{"formula": "AgHg2AlS4", "sg": "I-42m", "case": "(100) surface, 14.4 Å film", "xc": "vdW-DF3-opt1", "valence band maximum below the vacuum level [eV]": 6.41}
{"formula": "orthorhombic SnNiCuAg", "sg": "Ama2", "case": "(010) surface plane, 13.4 Å thick", "xc": "HSEsol", "remark": "doubtful: it includes the strain energy of another functional's geometry", "surface formation energy [J m-2]": 1.04}
{"formula": "cubic Al4FeV3Mn8", "sg": "Pm-3m", "xc": "vdW-DF-cx", "remark": "doubtful: it includes the strain energy of another functional's geometry", "ΔH_mix relative to Mn2FeAl (Fm-3m) and Mn2VAl (Fm-3m) [meV atom⁻¹]": -11.89}
{"formula": "orthorhombic Sc3As2", "sg": "Pnma", "xc": "rMS-RPBEl", "density of states within about 0.4 eV of the Fermi energy [states/eV per atom]": 0.732}